[HSE06 hybrid DFT] Au5GeO4 (P21/c, No. 14): calculated E_gap = 0.91 eV